Within r2SCAN, an O atom (bonded to 1 Ga and 2 Zn; 3.60 Å from the defect) at interstitial H (charge +1; as a hydroxyl; nearest metals Ga at 2.5 Å, Ga at 2.6 Å, Ga at 2.7 Å, In at 2.8 Å and Zn at 2.8 Å) in a-InGaZnO₄ obtained at a quenching rate of 270 K ps⁻¹ (remark: not checked against measurements; a learned potential made the glass; without the cell's charged background, about 0.2 eV higher per unit of positive charge; with the core hole its sign may differ) is found to have an initial-state O 1s binding-energy shift (relative to its element's mean in the defect-free film) of 0.09 eV and an initial-state O 1s binding-energy shift (relative to the same atom without the defect) of 0.07 eV.

An O atom (bonded to 2 In and 1 Zn; to 3 In and 1 Zn without the defect; 3.35 Å from the defect) at interstitial H (charge -1; as a hydroxyl; nearest metals Zn at 2.3 Å, Zn at 2.5 Å, In at 2.6 Å, In at 2.6 Å and In at 2.9 Å) in non-crystalline In–Ga–Zn oxide with [In]:[Ga]:[Zn] = 3:1:2 was studied in r2SCAN (remark: not checked against measurements; a learned potential made the glass; it may ionize in a larger cell; metals trap two of the electrons, and in HSE06 such forms are almost never as stable as charge +1; without the cell's charged background, about 0.2 eV higher per unit of positive charge; with the core hole its sign may differ), where its initial-state O 1s binding-energy shift (relative to its element's mean in the defect-free film) equals -0.67 eV and its initial-state O 1s binding-energy shift (relative to the same atom without the defect) equals 0.04 eV.